Computed values

AuCrGeTe5 (#6) | r2SCAN+rVV10 | E_f: -0.2 eV atom⁻¹
wolframite-type ScNbO4 (P2/c) | r²SCAN | E_f: -3.4 eV atom⁻¹
CaIr2 (P63/mmc) | r²SCAN | E_f: -0.5 eV atom⁻¹
rhombohedral perovskite LaCuO3 | r2SCAN+U | E_f: -2.3 eV atom⁻¹
AuGeSe3 (#14) | r2SCAN+rVV10 | E_f: -0.1 eV atom⁻¹
Sc6Ni3P4S2 (#63) | r²SCAN | E_f: -1.6 eV atom⁻¹
bcc Re | r²SCAN | E_f: 0.3 eV atom⁻¹
Sr2RuIO6 (#2) | r²SCAN | E_f: -1.8 eV atom⁻¹
ArSe2 (P2) | r2SCAN+rVV10 | E_f: 0.0 eV atom⁻¹
vanadium chromium germanide (VCrGe2) (#4) | r²SCAN | E_f: -0.1 eV atom⁻¹
intermetallic TcMn4Os3 (#187) | r²SCAN | E_f: 0.0 eV atom⁻¹
bismuth copper sulfide (BiCuS2) (#62) | r2SCANh | E_f: -0.4 eV atom⁻¹; vs experiment: formation enthalpy = -138.2 kJ/mol, or -0.3581 eV/atom (298 K, EMF)
Ni2SeS (#81) | r2SCAN+rVV10 | E_f: -0.3 eV atom⁻¹
Ni4Si7C (#215) | r²SCAN | E_f: 0.0 eV atom⁻¹
magnesium tin oxide (MgSnO) (#139) | r2SCAN+rVV10 | E_f: -1.7 eV atom⁻¹
intermetallic NaSmAu5Al6 (#107) | r²SCAN | E_f: -0.6 eV atom⁻¹
MnPt2AsF3 (#2) | r2SCAN+rVV10 | E_f: -1.7 eV atom⁻¹
rock-salt SrO (Fm-3m) | r²SCAN | E_f: -3.0 eV atom⁻¹; vs experiment: formation enthalpy = -141.1 kcal/mol (NaCl type)
Na3InSnVO6 (#5) | r2SCAN+U | E_f: -2.0 eV atom⁻¹
magnesium gold indium sulfide (MgAuInS2) (#11) | r2SCAN+rVV10 | E_f: -0.9 eV atom⁻¹
aluminum molybdenum oxide (AlMoO3) (#148) | r2SCAN+U | E_f: -2.6 eV atom⁻¹
rhodium fluoride (Rh3F4) (#143) | r²SCAN | E_f: -1.3 eV atom⁻¹
barium hafnium selenide (Ba3HfSe5) (#193) | r²SCAN | E_f: -2.0 eV atom⁻¹
intermetallic VCu2Zn (#47) | r²SCAN | E_f: 0.0 eV atom⁻¹